DFT results

tetragonal Ba2Pb4HfO8 [I4/mmm] / HSE06 (remark: doubtful: the cell and its end members may not have kept one structure) / enthalpy of mixing ΔH_mix from the Fm-3m end members Ba6HfO8 and Pb6HfO8 -11.99 meV/atom